L10 NiFe, (001) in-plane biaxial strain of +1.2%; MEAM (force field); energy relative to the unstrained cell: 3.414 meV/atom; mean in-plane stress, positive in tension: 3.824 GPa
wurtzite BP (No. 186), uniaxial ε_[11-20] = +3%, ε⊥ = 0; MACE-MPA-0 (machine-learned potential); energy relative to the unstrained cell: 9.357 meV/atom; uniaxial stress, positive in tension: 8.247 GPa
ordered Ge0.5Si2.5N4 (No. 82), (001) in-plane biaxial strain of +0.8%; SevenNet-l3i5 (machine-learned potential); energy relative to the unstrained cell: 1.420 meV/atom; mean in-plane stress, positive in tension: 2.792 GPa
Cs2O (No. 166), (0001) in-plane biaxial strain of -1%; LDA; energy relative to the unstrained cell: 0.716 meV/atom; mean in-plane stress, positive in tension: -0.397 GPa
Zn2Cd2SeTe3 (No. 160), (0001) in-plane biaxial strain of -3.6%, no out-of-plane cell relaxation; GGA-PBE; energy relative to the unstrained cell: 27.43 meV/atom; mean in-plane stress, positive in tension: -4.069 GPa
NaAgCl2 (No. 164), (0001) in-plane biaxial strain of -1.5%; PET-MAD-S 1.6 (machine-learned potential); energy relative to the unstrained cell: 1.148 meV/atom; mean in-plane stress, positive in tension: -0.574 GPa
rhombohedral BaTiO3, [0001] axis strained uniaxially by +2%; rigid-ion Morse (force field) (remark: doubtful); energy relative to the unstrained cell: 4.830 meV/atom; uniaxial stress, positive in tension: 5.995 GPa
In4Te2SeS (No. 156), (0001) in-plane biaxial strain of +3%; PET-MAD-S 1.6+D3(BJ) (machine-learned potential); energy relative to the unstrained cell: 12.69 meV/atom; mean in-plane stress, positive in tension: 2.060 GPa
Co4AgCu3 (I4/mmm), +0.8% uniaxial strain along [001]; SevenNet-l3i5 (machine-learned potential); energy relative to the unstrained cell: 0.322 meV/atom; uniaxial stress, positive in tension: 1.063 GPa
Sc5InN6 (No. 12), (001) in-plane biaxial strain of +2%; PET-MAD-S 1.6+D3(BJ) (machine-learned potential); energy relative to the unstrained cell: 11.20 meV/atom; mean in-plane stress, positive in tension: 7.477 GPa
CaF2 (Fm-3m), -0.5% biaxial strain in the (001) plane; PET-MAD-S 1.6+D3(BJ) (machine-learned potential); energy relative to the unstrained cell: 0.364 meV/atom; mean in-plane stress, positive in tension: -0.861 GPa
Cd2MnZnTe4 (No. 8), [100] axis strained uniaxially by +1%; SevenNet-0+D3(BJ) (machine-learned potential); energy relative to the unstrained cell: 0.340 meV/atom; uniaxial stress, positive in tension: 0.351 GPa